{"formula": "a-C:H (36 at.% H, C96H54)", "case": "reaction C=C + H2O → C(OH)-CH of one molecule with one C=C bond, at one 1.34 Å bond picked as typical, with the attacked C bonded to 1 H and 2 C, and the double bond's other C to 3 C at angles of 117° and 126° to the bond", "xc": "r2SCAN+rVV10", "remark": "the glass is a bond-switching model", "ΔZPE of the pre-reaction complex (vs. free molecule + bare glass) [eV]": 0.09, "ZPE of the transition state minus that of the free gas and the empty glass [eV]": -0.01, "ZPE(products) − ZPE(free reactant molecule) − ZPE(empty glass) [eV]": 0.19}
{"formula": "the gas-phase reaction [Sc(NMe2)3]2 → 2 Sc(NMe2)3", "xc": "ωB97M-V//PBE0-D3(BJ)", "remark": "not checked against measurements", "enthalpy of dissociation at 298 K [kJ mol⁻¹]": 254.1, "Gibbs free energy of reaction at 298 K and 1 bar [kJ mol⁻¹]": 196, "Gibbs free energy of reaction at 500 K and 1 bar [kJ mol⁻¹]": 157, "Gibbs free energy of reaction at 700 K and 1 bar [kJ mol⁻¹]": 118}
{"formula": "polar Pca2₁ phase of ZrO2 with 6.25 cat.% Sc and compensating vacancies on 1.56% of O sites", "case": "σ = 0, Zr30Sc2O63 SQS (one configuration), lowest path found for P reversal of 32 f.u., no constraint on the path", "xc": "LDA", "remark": "not checked against measurements; its saddle is one of uniform reversal", "polarisation switching barrier [meV per formula unit]": 22.7}
{"formula": "a-Al2O3 (7.2 OH/nm²)", "case": "reaction O-[C3H9Si]* + Hf(NMe2)4 → O-Hf(NMe2)3* + [C3H9Si]NMe2 (Hf(NMe2)4 = tetrakis(dimethylamido)hafnium) at a full inhibitor layer of (dimethylamino)trimethylsilane (bound by SiMe3(NMe2) + H* → SiC3H9* + C2H7N; 2.7 per nm²), 1.11 nm² supercell, gas pressure 10 Pa", "xc": "transition-state theory on HSE06-D3(BJ)//r2SCAN+rVV10", "remark": "not checked against measurements; from a constrained structure, not a true saddle; one patch of a glass that a learned potential made; the slab has a lower form; the true top may be higher; with estimated vibrations", "base-10 logarithm of the unimolecular rate constant from the adsorbed state in s⁻¹ at 250 °C": -14.0}